First-principles data

Task: estimate the CCSD(T)//ωB97X-D3(BJ) result for the gas-phase dissociative ionization e⁻ + SeMe(SiH3) → SeMe + SiH3⁺ + 2 e⁻ (remark: not checked against measurements).
Answer: thermochemical threshold energy at 0 K 11.19 eV

Q: What does ωB97X-D3(BJ) give for gaseous PCl2(NHMe)⁺ (doublet, cation of: dichloro(methylamino)phosphine)?
A: The Hirshfeld charge on the P atom is 0.45 e, the Hirshfeld charge on each Cl atom is 0.13 e, the Hirshfeld charge on the methylamido ligand is 0.30 e, the Hirshfeld spin population on the P atom is 0.47, the Hirshfeld spin population on each Cl atom is 0.14 and the Hirshfeld spin population on the methylamido ligand is 0.28.

Task: estimate the r2SCAN meta-GGA result for an In atom (bonded to 6 O; 2.70 Å from the defect) at interstitial H (charge -1; as a hydroxyl; nearest metals Zn at 2.6 Å, Zn at 2.7 Å, In at 2.7 Å, In at 2.9 Å and Zn at 3.4 Å) in amorphous InGaZnO4 (remark: such values missed their lab check, which had only other elements; a learned potential made the glass; it may ionize in a larger cell; metals trap two of the electrons, and in HSE06 such forms are almost never as stable as charge +1).
Answer: quadrupole coupling C_Q of ¹¹⁵In -264 MHz and field-gradient asymmetry η 0.54

Q: What does HSE06 on r²SCAN geometries give for an O atom (neighbours Ga at 1.83 Å (which has 3 O), Zn at 1.99 Å (4 O), Zn at 2.06 Å (4 O), Zn at 2.11 Å (4 O); 3.25 Å from the defect) at an O vacancy (charge +1; the missing O was bonded to 1 Ga and 3 Zn; nearest metals Ga at 1.8 Å, Zn at 2.3 Å, Zn at 2.3 Å, Zn at 2.4 Å and Zn at 3.5 Å) in amorphous Ga-Zn oxide (Ga:Zn = 1:5) (remark: not checked against measurements; a learned potential made the glass; this form is never the stable one in HSE06)?
A: The isotropic ¹⁷O hyperfine coupling is -28.8 MHz, the principal ¹⁷O hyperfine value (smallest in size) is -20.3 MHz, the principal ¹⁷O hyperfine value (middle in size) is -20.8 MHz and the principal ¹⁷O hyperfine value (largest in size) is -45.2 MHz.

Task: estimate the PBEsol ΔSCF on r²SCAN+rVV10 geometries result for a C atom (in C11H20O2; bonded to H and 2 C) of reacted 2,2,6,6-tetramethyl-3,5-heptanedione (enol) (turned into C12H23O2 (with CH3 from the slab, on Si)) on amorphous SiO2 with 4.1 Si-CH3 groups/nm² (adsorbate coverage of 0.34 per nm²) (remark: not checked against measurements; one small patch, and a learned potential made the glass; other products may be lower).
Answer: core-level C 1s binding-energy shift (relative to C bonded to H and 2 C in gaseous Hthd) -1.29 eV

Task: estimate the transition-state theory on rev-vdW-DF2//r²SCAN+rVV10 result for Mo(C6H6)2 adsorbed on a full inhibitor layer of acetylacetone (enol) (bound by Hacac → C5H7O2* + ½ H2; 3.3 per nm²) on Mo(110) (clean surface) (slab cell with a surface area of 1.54 nm²) (remark: not checked against measurements; a structure isn't fully relaxed; with estimated vibrations).
Answer: Arrhenius activation energy of molecular desorption (250 °C) 0.35 eV, log10 of the rate constant of molecular desorption in s⁻¹ (150 °C) 12.2 and log10 of the rate constant of molecular desorption in s⁻¹ (250 °C) 13.0

Q: What does r²SCAN-D4/SMD//B3LYP-D4 with 12 explicit outer waters give for the ligand-exchange equilibrium [Au(H2O)4]³⁺ + SO4²⁻ ⇄ [Au(SO4)(H2O)3]⁺ + H2O in aqueous medium (ligand, in any protonation state: sulfate) (remark: the same calculation in ωB97M-V/SMD missed its lab check; the method's mean absolute error on like measurements is 1.9 log units)?
A: The log10 of the binding constant at 25 °C is 9.7.

Task: estimate the HSE06 hybrid DFT result for a Bi-on-Si substitution in β-N4Si3 [P6_3/m] (most stable configuration of each charge state) (remark: not checked against measurements).
Answer: transition level above the valence band top at a hydrostatic volume change of -1.5% (+1/-1) 1.943 eV, transition level above the valence band top at a hydrostatic volume change of +1.5% (+1/-1) 2.005 eV, transition level above the valence band top at -2% biaxial strain in the (001) plane (+1/-1) 2.016 eV, transition level above the valence band top at +2% biaxial strain in the (001) plane (+1/-1) 1.895 eV, transition level above the valence band top at -1% strain under uniaxial stress along [100] in the most favourable orientation (+1/-1) 1.918 eV and transition level above the valence band top at +1% strain under uniaxial stress along [100] in the most favourable orientation (+1/-1) 1.897 eV

Task: estimate the DFT-LDA result for beryllium- and tin-codoped wurtzite GaN, with 16.7% and 16.7% of cation sites occupied, respectively (0 GPa, Ga32Be8Sn8N48 quasirandom supercell, single configuration) (remark: not checked against measurements).
Answer: longitudinal sound speed along c at open circuit 7.78 km/s

Q: What does B2GP-PLYP-D3(BJ)//ωB97X-D3(BJ) give for the ionizing electron–Mo(C2H4)(CO)4 collision producing Mo(CO)4 + C2H4⁺ + 2e in the gas phase (remark: not checked against measurements)?
A: The thermochemical threshold energy at 0 K is 11.67 eV.

Task: estimate the ωB97X-D3(BJ) result for gaseous W(NtBu)2(NMe2) (name: bis(tert-butylimido)(dimethylamido)tungsten).
Answer: Hirshfeld charge on the W atom 0.52 e, Hirshfeld charge on each tert-butylimido ligand -0.24 e, Hirshfeld charge on the dimethylamido ligand -0.04 e, Hirshfeld spin population on the W atom 0.99, Hirshfeld spin population on each tert-butylimido ligand 0.00 and Hirshfeld spin population on the dimethylamido ligand 0.01

Task: estimate the HSE06 on r²SCAN geometries result for an O vacancy (charge +1; the missing O was bonded to 1 In, 1 Ga and 1 Zn; nearest metals Ga at 1.7 Å, Zn at 2.0 Å, In at 2.5 Å, Ga at 3.1 Å and In at 3.4 Å) in non-crystalline In–Ga–Zn oxide with [In]:[Ga]:[Zn] = 1:3:2 (remark: not checked against measurements; a learned potential made the glass; this form is never the stable one in HSE06).
Answer: standard deviation of the whole ESR pattern from In, Ga and H hyperfine splittings 61.8 mT, standard deviation of the whole ESR pattern from In, Ga and H hyperfine splittings (without the nucleus that adds most) 5.0 mT and participation ratio of the spin (as a share of a cell of about 170 atoms) 0.038

Task: estimate the HISS result for interstitial Cl in amorphous In-Zn oxide (In:Zn = 2:1) (at a site where it rests at charge -1 as a chloride ion, with Cl bonded to Zn at 2.61 Å, In at 2.69 Å, In at 2.91 Å, Fermi level at the conduction band minimum, against ½Cl2) (remark: a learned potential made the glass; not checked against measurements; one site in one model).
Answer: formation energy (charge -1) -1.13 eV

Q: What does RPBE-D3//r²SCAN+rVV10 give for AlCl3 on clean AlN(10-10) (non-dissociative adsorption, θ = 1.08 nm⁻²) (remark: not checked against measurements; at best metastable, as a reacted form is lower in r2SCAN+rVV10)?
A: The adsorption energy (against half a free Al2Cl6 molecule) is -3.33 eV.

Task: estimate the RPBE//r²SCAN+rVV10 result for the reaction Hf* + 4 F* + 3 Ga(NMe2)3(g) → Hf vacancy + HfF(NMe2)3(g) + 3 GaF(NMe2)2(g) at a top Hf atom (originally bonded to 5 F and 1 O) on amorphous HfO2 with 6.7 F per nm² (1.19 nm² cell) (remark: r2SCAN+rVV10 missed its lab check on which materials etch; one patch of a glass that a learned potential made; the surface is metastable, as it has a lower form).
Answer: overall reaction energy per atom removed 2.54 eV

Q: What does rev-vdW-DF2 in Quantum ESPRESSO on VASP's geometries give for a parallel bilayer of SnS2 on H-MoTe2 midway between AbA BcA and AbA CaB stacking (stacking sequence read from the bottom up, capital letters denote anions, lattice-matched by strain) (remark: not checked against measurements; rough, as the gap is nearly or fully closed; sensitive to the choice of valence shells)?
A: The energy relative to AbA BcA stacking is 31.54 meV per unit cell.